Calculated properties

BeN4Si2Zn (space group No. 82), N vacancy, in the growth limit that most favours this defect; r2SCAN with HSE06 band edges (remark: further charges may be stable); defect formation energy at the valence band maximum (q = +3): -1.24 eV; defect formation energy at the valence band maximum (q = +2): -0.56 eV; defect formation energy at the valence band maximum (q = +1): 0.10 eV; defect formation energy at the valence band maximum (q = 0): 3.85 eV; defect formation energy at the valence band maximum (q = -1): 8.35 eV; defect formation energy at the valence band maximum (q = -2): 13.75 eV
NaPZn (space group No. 129), Na interstitial, in the growth limit that most favours this defect; r2SCAN with HSE06 band edges; defect formation energy at the valence band maximum (q = +1): 0.66 eV; defect formation energy at the valence band maximum (q = 0): 2.41 eV
BiIn3Te6 (space group No. 11), Mg atom occupying an In lattice site, 2e site, x = 0.46, y = 0.25, z = 0.66, in the growth limit that most favours the defect; r2SCAN+rVV10 with HSE06 band edges (remark: further charges may be stable); defect formation energy at the valence band maximum (q = -1): 0.17 eV
sinnerite (As4Cu6S9), S vacancy, 1a site (0.25, 0.49, 1.01), most favorable growth conditions for the defect; r2SCAN with HSE06 band edges (remark: further charges may be stable); defect formation energy at the valence band maximum (q = 0): 1.13 eV
As2InK2Li (space group No. 64), Ba atom occupying a K lattice site, 8f (0, 0.17, 0.73), growth conditions giving the lowest defect formation energy; r2SCAN+rVV10 with HSE06 band edges; defect formation energy at the valence band maximum (q = +1): -0.54 eV; defect formation energy at the valence band maximum (q = 0): 0.86 eV
Ag2CdGeSeTe3 (space group No. 8), Pr atom occupying a Cd lattice site, in the growth limit that most favours this defect; r2SCAN+rVV10 with HSE06 band edges; defect formation energy at the valence band maximum (q = +1): 1.32 eV; defect formation energy at the valence band maximum (q = 0): 1.95 eV; defect formation energy at the valence band maximum (q = -1): 2.85 eV
LiO2Sc (space group No. 141), Pr atom occupying a Li lattice site, in the growth limit that most favours this defect; r2SCAN with HSE06 band edges; defect formation energy at the valence band maximum (q = +2): -6.06 eV; defect formation energy at the valence band maximum (q = +1): -1.56 eV; defect formation energy at the valence band maximum (q = 0): 3.29 eV; defect formation energy at the valence band maximum (q = -1): 8.47 eV; defect formation energy at the valence band maximum (q = -2): 13.85 eV; defect formation energy at the valence band maximum (q = -3): 19.43 eV
As3Be2PSi2 (space group No. 5), antisite Be on the Si sublattice, in the growth limit that most favours this defect; r2SCAN with HSE06 band edges (remark: further charges may be stable); defect formation energy at the valence band maximum (q = 0): 1.95 eV; defect formation energy at the valence band maximum (q = -1): 1.99 eV; defect formation energy at the valence band maximum (q = -2): 2.18 eV